DFT results

amorphous SiO2 with 4.1 OH per 100 Å² of surface, reaction O-H* + SiMe2(tBu)(NMe2) → O-SiMe2(tBu)* + HNMe2 (SiMe2(tBu)(NMe2) = (tert-butyl)(dimethylamino)dimethylsilane), supercell area of 1.45 nm² by r2SCAN+rVV10 (remark: one patch of a glass that a learned potential made; the slab has a lower form) -> Bader partial charge on the reacting O atom in the transition-state structure -1.60 e, Bader partial charge on the reacting H atom in the transition-state structure 0.49 e, Bader partial charge on the reacting Si atom in the transition-state structure 2.92 e, Bader partial charge on the reacting N atom in the transition-state structure -1.33 e